DFT results

Within r2SCAN meta-GGA, a (10-10) slab of RhCrAs (space group P-62m) (top layer Cr, then As) is found to have a work function Φ of 4.29 eV.

Within r2SCAN meta-GGA, a (0001) slab of delafossite CrPdO2 (top layer Pd, then O) is found to have a work function Φ of 4.62 eV.

A (001) slab of ZnNi2O5 (space group C2/m) (top layer NiO, then O) was studied in r2SCAN meta-GGA, where its work function Φ equals 6.00 eV.

A (001) slab of Pt3La2Ge (space group Pmm2) (top layer Pt, then La) was studied in r2SCAN meta-GGA, where its work function Φ equals 4.11 eV.

The (01-12) surface of Chevrel-phase YMo6S8 (space group R-3) (ending in S over half a plane of S and Mo) was studied in r2SCAN meta-GGA, where its work function Φ equals 5.15 eV.

Within r2SCAN meta-GGA, a (11-20) slab of TiHfP (space group P-62m) (top layer Ti, then 2 Hf) is found to have a work function Φ of 4.19 eV.

Within r2SCAN meta-GGA, a (101) slab of W7Ti (space group P4/mmm) (top layer TiW, then 2 W) is found to have a work function Φ of 3.73 eV.

Within r2SCAN meta-GGA, a (001) slab of In4PtPdBa2 (space group Amm2) (top layer a half-occupied layer of Ba, then 2 In and Pd) is found to have a work function Φ of 2.73 eV.

The (001) surface of ScCu2Si2 (space group I4/mmm) (ending in Si over Sc) was studied in r2SCAN meta-GGA, where its work function Φ equals 5.09 eV.

A (001) slab of Co3Fe (space group P4/mmm) (top layer Co, then Co and Co) was studied in r2SCAN meta-GGA, where its work function Φ equals 4.39 eV.

Within r2SCAN meta-GGA, the (001) surface of Ca4YIn5 (space group P4/mmm) (ending in Ca over In, Ca, In, Ca, In and Ca) is found to have a work function Φ of 2.88 eV.

Within r2SCAN meta-GGA, a (001) slab of Sc5SiSe5 (space group C2/m) (top layer Se, then ScSe) is found to have a work function Φ of 5.60 eV.